At the r2SCAN meta-GGA level, HoBi2O4I (P4/mmm, #123) (remark: 4f levels left out) shows a gap slope with pressure of 105 meV/GPa, a calculated gap slope with log volume of -7.08 eV, a calculated least direct gap slope with log volume of -7.84 eV and a hydrostatic bulk modulus of 67.2 GPa.
According to r2SCAN meta-GGA, Na3Y(CO3)3 (Ama2, #40) has a gap slope with pressure of 45.5 meV/GPa, a calculated gap slope with log volume of -3.13 eV and a hydrostatic bulk modulus of 68.7 GPa.